Computed values

Calculations on the reaction [C5H7O2]* + Mo(PhEt)2 → [C5H7O2]Mo(PhEt)* + PhEt (Mo(PhEt)2 = bis(ethylbenzene)molybdenum) at a full inhibitor layer of acetylacetone (enol) (bound by Hacac → C5H7O2* + ½ H2; 3.3 per nm²) on bare (110) face of molybdenum (1.54 nm² cell) with rev-vdW-DF2//r²SCAN+rVV10 (remark: not checked against measurements; from a constrained structure, not a true saddle; the true top may be higher) yield a transition-state energy (relative to the separated reactants) of 1.10 eV and an activation barrier (from the adsorbed state) of 1.74 eV.

With optB88-vdW//r²SCAN+rVV10, we obtain for the reaction O-H* + HfCp(NMe2)3 → O-Hf(NMe2)3* + CpH (HfCp(NMe2)3 = (cyclopentadienyl)tris(dimethylamido)hafnium) on a-HfO2 with a surface OH coverage of 6.7 per nm² (1.19 nm² cell) (remark: r2SCAN+rVV10 missed its lab check on barriers; a higher saddle may lie on the way; crowded by its periodic images; one patch of a glass that a learned potential made; other bonds change too) a transition-state energy (relative to the separated reactants) of -0.77 eV.

Calculations on the reaction HfCp2Me2 → Hf(C5H5)2Me* + Me* (HfCp2Me2 = bis(cyclopentadienyl)dimethylhafnium) at a full inhibitor layer of ethanol (bound by EtOH → C2H5O* + ½ H2; 6.7 per nm²) on bare (110) face of tungsten (1.48 nm² cell) with r²SCAN+rVV10 (remark: not checked against measurements; its electronic state is in doubt; the inhibitors move aside, over an unknown barrier) yield a transition-state energy (relative to the separated reactants) of 2.97 eV, an activation barrier (from the adsorbed state) of 3.58 eV and a shift of the transition-state energy by the inhibitor (inhibited less uninhibited surface, each at its best site) of 5.37 eV.

Calculations on the reaction Ru(chd)(CO)3 → Ru(chd)(CO)2* + CO* (Ru(chd)(CO)3 = tricarbonyl(1,3-cyclohexadiene)ruthenium) at a full inhibitor layer of acetylacetone (enol) (bound by Hacac → C5H7O2* + ½ H2; 2.5 per nm²) on bare Ru(0001) (1.57 nm² cell) with r²SCAN+rVV10 (remark: not checked against measurements; the inhibitors move aside, over an unknown barrier; the top may be a constrained point on the way into the layer) yield a transition-state energy (relative to the separated reactants) of 0.61 eV and a shift of the transition-state energy by the inhibitor (inhibited less uninhibited surface, each at its best site) of 4.67 eV.

With rev-vdW-DF2 on r²SCAN+rVV10 geometries, we obtain for the reaction B-C + NH3 → B-NH2 + H-C of one molecule with one B-C bond in amorphous SiBCN containing 8 atomic percent hydrogen (modeled as Si28B24N54C8H10) (mean over 3 typical bonds) (remark: barely checked against measurements; the glass is a bond-switching model; this glass's gap and easiest reactions may be those of defects; probably about 0.2 eV too low, to judge by coupled cluster on molecules) a transition-state energy (relative to the free gas and the empty glass) of 1.81 eV.

With ωB97M-V//r²SCAN+rVV10, we obtain for the reaction [C2H5O]* + Mo(NtBu)2(NMe2)2 → NMe2* + [C2H5O]Mo(NtBu)2(NMe2) (Mo(NtBu)2(NMe2)2 = bis(tert-butylimido)bis(dimethylamido)molybdenum) at a full inhibitor layer of ethanol (bound by EtOH + OH* → C2H5O* + H2O; 5.4 per nm²) on a-Al2O3 with a surface OH coverage of 7.2 per nm² (1.11 nm² cell) (remark: not checked against measurements; from a constrained structure, not a true saddle; one patch of a glass that a learned potential made; the constraint may raise the top; the products lie above the transition state; the slab has a lower form) a transition-state energy (relative to the separated reactants) of 0.79 eV.

With rev-vdW-DF2//r²SCAN+rVV10, we obtain for the reaction MoCl5 → MoCl4* + Cl* at a full inhibitor layer of bis(dimethylamino)dimethylsilane (bound by SiMe2(NMe2)2 → SiC4H12N* + C2H6N*; 1.1 per nm²) on clean TiN (100) facet (1.78 nm² cell) (remark: not checked against measurements; from a constrained structure, not a true saddle; other bonds change too) a transition-state energy (relative to the separated reactants) of -3.79 eV, an activation barrier (from the adsorbed state) of -0.27 eV and a shift of the transition-state energy by the inhibitor (inhibited less uninhibited surface, each at its best site) of 1.04 eV.

Calculations on the reaction Mo(NMe2)3* + H2 → MoH(NMe2)2* + HNMe2 on amorphous SiO2 substrate (OH density 4.1/nm²) after the tetrakis(dimethylamino)molybdenum precursor chemisorbs on O-H* and loses one ligand as dimethylamine to leave O-Mo(NMe2)3* (1.45 nm² cell) with HSE06-D3(BJ)//r²SCAN+rVV10 (remark: not checked against measurements; a structure isn't fully relaxed; one patch of a glass that a learned potential made; the slab has a lower form) yield a transition-state energy (relative to the separated reactants) of 0.91 eV, a reaction energy (from the separated reactants to the separated products) of 0.77 eV and a desorption energy of the gaseous product of 0.56 eV.